DFT-PBE gives substitutional Ni on the Co site in Fe5Co (Cmmm, No. 65) (doped with 11.1% nickel) a cell length a of 2.834 Å, a b lattice parameter of 4.016 Å, a lattice parameter c of 12.07 Å, a ⟨d_NN⟩ (dopant site, 8-fold coordination) of 2.472 Å and a change in cell volume per atom of 0.018 %.

DFT-PBEsol predicts that In substituting for Si (site 1 of 2) in Ge3Si3N8 (C2) (1 in 6) has a cell length a of 9.472 Å, a b lattice parameter of 6.826 Å, a lattice parameter c of 6.617 Å, a ⟨d_NN⟩ (dopant site, 4-fold coordination) of 2.089 Å and a change in cell volume per atom of 4.474 %.

DFT-PBE predicts that substitutional W on the Ta site in NaAgTa2S6 (C2/m, No. 12) (substituted fraction x = 1/6) has a cell length a of 14.64 Å, a b lattice parameter of 3.375 Å, a lattice parameter c of 7.825 Å, a ⟨d_NN⟩ (dopant site, 8-fold coordination) of 2.542 Å and a change in cell volume per atom of -0.846 %.

rev-vdW-DF2 gives substitutional I on the Se site (site 1 of 5) in Hf2Mo2Se5Te3 (P3m1, No. 156) (doped with 6.67% iodine) a cell length a of 3.549 Å, a lattice parameter c of 26.94 Å, a ⟨d_NN⟩ (dopant site, 3-fold coordination) of 2.792 Å and a change in cell volume per atom of 1.274 %.

DFT (r2SCAN) gives Ba2CuHgS4 (P4/mmm, No. 123) a cell length a of 4.588 Å and a lattice parameter c of 11.14 Å.

DFT (r2SCAN) gives substitutional Sn on the Al site (next to 6 Al and 6 Mo) in Ti3Mo3Al2C4 (P3m1, No. 156) (doped with 25% tin) a cell length a of 3.037 Å, a lattice parameter c of 18.69 Å, a ⟨d_NN⟩ (dopant site, 12-fold coordination) of 2.983 Å and a change in cell volume per atom of 1.976 %.

DFT-PBEsol gives substitutional Si on the Ga site in GaAlS3 (R-3, No. 148) (doped with 25% silicon) a cell length a of 6.052 Å, a lattice parameter c of 16.46 Å, a ⟨d_NN⟩ (dopant site, 6-fold coordination) of 2.408 Å and a change in cell volume per atom of -0.562 %.

DFT-PBEsol gives PtCu5 (P-3m1, No. 164) a cell length a of 2.602 Å and a lattice parameter c of 12.41 Å.

DFT-PBE gives La4BiSb3 (Pm-3m, No. 221) a cell length a of 6.572 Å.

DFT-PBE gives Au substituting for Pt in FeCoPtNi (Pmmm) (under -1% of biaxial strain in the (001) plane ({001} on the underlying tetragonal axes), 25% Au) a cell length a of 3.606 Å, a b lattice parameter of 3.627 Å, a lattice parameter c of 3.806 Å, a ⟨d_NN⟩ (dopant site, 12-fold coordination) of 2.621 Å and a change in cell volume per atom of 0.865 %.

DFT (r2SCAN) gives Th2Zn (I4/mcm, No. 140) a cell length a of 7.656 Å and a lattice parameter c of 5.509 Å. Experiment gives it a = 7.62, c = 5.64 Å (C16).

DFT-PBE predicts that P substituting for As (site 1 of 4) in Al5As4Sb (Cm) (1 in 12) has a cell length a of 7.120 Å, a b lattice parameter of 4.112 Å, a lattice parameter c of 16.96 Å, a ⟨d_NN⟩ (dopant site, 4-fold coordination) of 2.430 Å and a change in cell volume per atom of -0.832 %.

DFT (r2SCAN) gives C substituting for N (next to 3 Mn and 3 Mo) in MgMnMo2N4 (P-3m1) (6.25% C) a cell length a of 2.911 Å, a lattice parameter c of 10.90 Å, a ⟨d_NN⟩ (dopant site, 6-fold coordination) of 2.148 Å and a change in cell volume per atom of -0.467 %.

DFT (r2SCAN) gives Bi substituting for Ti in TiHfCN (I-4m2) (1 in 8) a cell length a of 4.500 Å, a lattice parameter c of 9.037 Å, a ⟨d_NN⟩ (dopant site, 6-fold coordination) of 2.403 Å and a change in cell volume per atom of 3.725 %.

DFT-PBEsol predicts that BaRu2P2 (I4/mmm, No. 139) has a cell length a of 4.015 Å and a lattice parameter c of 11.93 Å.

DFT-PBE gives CrVO3 (R32) a cell length a of 4.919 Å and a lattice parameter c of 14.08 Å.

DFT-PBE predicts that B2NP (P3m1, No. 156) has a cell length a of 2.897 Å, a lattice parameter c of 4.871 Å, a ρ of 3.124 g cm⁻³, a ⟨d_NN⟩ of 1.700 Å and an average distance d_avg from P to the 4 nearest atoms of 1.884 Å.

PBE+D3(BJ) gives substitutional Zn on the In site (next to 1 In and 3 Te) in ordered InTe0.5Se0.5 (R3m, No. 160) (-4.5% biaxial strain in the (0001) plane (indexed on the ordered cell), 12.5% Zn doping) a cell length a of 3.995 Å, a lattice parameter c of 25.66 Å, a ⟨d_NN⟩ (dopant site, 4-fold coordination) of 2.633 Å and a change in cell volume per atom of -2.184 %.

PBE+D3(BJ) predicts that substitutional N on the S site (site 2 of 3) in ordered WS0.75Se1.25 (P3m1, No. 156) (substituted fraction x = 1/9) has a cell length a of 3.225 Å, a lattice parameter c of 24.94 Å, a ⟨d_NN⟩ (dopant site, 3-fold coordination) of 2.019 Å and a change in cell volume per atom of -0.887 %.

DFT-PBE gives anti-CdI2-type Ag2O a cell length a of 3.197 Å and a lattice parameter c of 4.976 Å. Measurements on it find a = 3.072, c = 4.941 Å (CdI2 type (C6), high-pressure phase).

DFT-PBEsol gives InAlP2 (P3m1) a cell length a of 3.996 Å and a lattice parameter c of 6.582 Å.

DFT-PBE predicts that TaNbO5 (Cm, No. 8) has a cell length a of 13.05 Å, a b lattice parameter of 3.859 Å and a lattice parameter c of 3.954 Å.

DFT-PBE gives substitutional K on the Ba site in Ba2NbTiO6 (P4/mmm, No. 123) (substituted fraction x = 1/6) a cell length a of 4.082 Å, a lattice parameter c of 8.131 Å, a ⟨d_NN⟩ (dopant site, 12-fold coordination) of 2.898 Å and a change in cell volume per atom of -0.628 %.

DFT-PBE gives Ge substituting for As in B2SbAs (P-4m2) (25% Ge) a cell length a of 3.581 Å, a lattice parameter c of 5.037 Å, a ⟨d_NN⟩ (dopant site, 4-fold coordination) of 2.129 Å and a change in cell volume per atom of 0.065 %.